V4GaGe (P4/mmm, no. 123) by DFT (r2SCAN) (remark: metallic, and in good metals electrons carry most of the heat) → electron thermal conductivity ke at 300 K (WF law) 21 W/mK, B/G ratio 1.41, longitudinal elastic wave velocity (vl) 6.09 km/s, transverse speed of sound 3.68 km/s, vm 4.06 km/s, Debye temperature (ΘD) 504 K, amorphous limit of the lattice thermal conductivity 1.3 W/mK
Ca2Rh3PtSn4 (P-4m2, no. 115) by DFT (r2SCAN) → ρλ along the worst axis 26.6 ×10⁻¹⁶ Ω m²
terlinguaite (Hg2OCl) by r2SCAN+rVV10 → conduction-band mass along the layers 0.51 m₀, conduction-band density-of-states effective mass 1.7 m₀, conduction-band effective DOS at 300 K 5.7e+19 cm⁻³, energy offset of the second conduction band from the first 0.00 eV, effective hole mass 1.4 m₀, in-plane effective mass of holes 1.2 m₀
WRhIr (P2_1/m, no. 11) by DFT (r2SCAN) → elastic tensor component C46 -1.8 GPa
Tl5BrF4 (C2/m, no. 12) by r2SCAN+rVV10 → nearest-neighbour Tl–F distance 2.46 angstrom, nearest-neighbour Tl–Br distance 3.15 angstrom
CaLaNi10 (Pmmm, no. 47) by DFT (r2SCAN) → Vzz(Ca) 2.49 ×10²¹ V/m², asymmetry parameter η of the Ca EFG tensor 0.00, abs(CQ) for Ca 2.46 MHz, highest nuclear quadrupole resonance frequency of calcium 0.527 MHz, Vzz(La) 6.46 ×10²¹ V/m², asymmetry parameter η of the La EFG tensor 0.07
SrBi3O4Cl3 (I4mm, no. 107) by r2SCAN+rVV10 shifted to the HSE06 gap → ordinary index no at 589 nm (E ⊥ c) 2.39, index of refraction along c at a wavelength of 589 nm 2.37
Ag5Cu3HP4O16 (C2/c) by r2SCAN+U → width of the fully spin-polarized energy window below the VBM 0.09 eV, spin splitting between the conduction band edges 0.37 eV
MnNi15Zn4 (P4/mmm, no. 123) by DFT (r2SCAN) → n(Mn 3d) per atom summed over filled states 5.7, barycentre of the filled part of the Mn 3d band referenced to the Fermi energy -2.62 eV, n(Ni 3d) per atom summed over filled states 8.9, barycentre of the filled part of the Ni 3d band referenced to the Fermi energy -1.93 eV, n(Zn 3d) per atom summed over filled states 10, barycentre of the filled part of the Zn 3d band referenced to the Fermi energy -7.29 eV
Pd7P2Te (I4/mmm, no. 139) by DFT (r2SCAN) → mean atoms-in-molecules (AIM) charge on Pd -0.04 e, mean atoms-in-molecules (AIM) charge on P 0.04 e, mean atoms-in-molecules (AIM) charge on Te 0.18 e
Mg5Pd6Si (Cmmm) by DFT (r2SCAN) → imaginary dielectric function ε2 (interband only) at 3 eV 7.2, imaginary dielectric function ε2 (interband only) at 5 eV 4.9
CaZnGa (P-6m2, no. 187) by DFT (r2SCAN) → volume per atom 21.1 Å3/atom